First-principles data

Calculations on AlGaAgCuTe4 (No. 5) with r²SCAN yield a volume of 28.9 Å³/atom.
Calculations on VMoS2TeSe (Pm) with rev-vdW-DF2 yield a volume of 20.1 Å³/atom.
With GGA-PBEsol, we obtain for Bi2SnAu3 (No. 69) a volume of 24.1 Å³/atom.
With GGA-PBEsol, we obtain for Hg4Au3AgSe2S2 (No. 1) a volume of 24.6 Å³/atom.